DFT results

When Mn on Ga's site next to a vacancy of N in wurtzite GaN [P63mc] (charge +3, spin 2, about Cs symmetry, nucleus: Mn with 3 N at 1.88 to 1.91 Å, part of the defect and with the most spin) is calculated with hybrid DFT (HSE06) (remark: not checked against measurements), the nuclear quadrupole coupling constant of ⁵⁵Mn is -108 MHz and the quadrupole asymmetry parameter is 0.84.